Computed values

## underdense amorphous InGaZnO4 of density 4.75 g/cm³, Ga atom (with a share of the trapped electrons; neighbours O at 1.77, 1.83 and 1.84 Å; nearest metal Zn at 2.75 Å; 1.71 Å from the defect) at an O vacancy (charge 0; the missing O was bonded to 1 In, 1 Ga and 1 Zn; nearest metals In at 1.6 Å, Ga at 1.7 Å, Zn at 1.8 Å, In at 3.7 Å and Zn at 4.0 Å)
LAK ΔSCF on r²SCAN geometries results
remark: not checked against measurements; a learned potential made the glass
core-level Ga 2p binding-energy shift (relative to its element's mean in the defect-free film): -0.35 eV